With DFT (r2SCAN), we obtain for crystalline TaYN2 on amorphous zirconia (remark: a learned potential made the glass; this method failed its lab check) an effective work function of 3.558 eV.
With DFT (r2SCAN), we obtain for crystalline Ti3Zr on amorphous alumina (remark: a learned potential made the glass; this method failed its lab check) an effective work function of 3.547 eV.
With DFT (r2SCAN), we obtain for crystalline lead on amorphous alumina (remark: a learned potential made the glass; this method failed its lab check) an effective work function of 4.112 eV.
With DFT (r2SCAN), we obtain for crystalline MoNi on amorphous zirconia, with 4.5 interfacial O atoms per nm² (remark: a learned potential made the glass; this method failed its lab check) an effective work function of 4.407 eV.
With DFT (r2SCAN), we obtain for crystalline MgTa on amorphous zirconia, with 2 interfacial O atoms per nm² (remark: a learned potential made the glass; this method failed its lab check) an effective work function of 3.556 eV.
Calculations on crystalline Zr3HfC4 on amorphous zirconia, with 7 interfacial O atoms per nm² with DFT (r2SCAN) (remark: a learned potential made the glass; this method failed its lab check) yield an effective work function of 3.728 eV.
With DFT (r2SCAN), we obtain for crystalline MoAlN2 on amorphous hafnium oxide (remark: a learned potential made the glass; this method failed its lab check) an effective work function of 3.743 eV.
With DFT (r2SCAN), we obtain for largely disordered IrMg on amorphous alumina, with 7 interfacial O atoms per nm² (remark: a learned potential made the glass; this method failed its lab check) an effective work function of 4.352 eV.